DFT results

A Zn atom (bonded to 4 O at 1.90 to 2.05 Å) in a-InGaZnO4 (cooling rate 3 K/ps) (quenched sample no. 1, free of defects) was studied in LAK on r²SCAN geometries (remark: such values missed their lab check; a learned potential made the glass), where its quadrupole coupling C_Q of ⁶⁷Zn equals 27.7 MHz.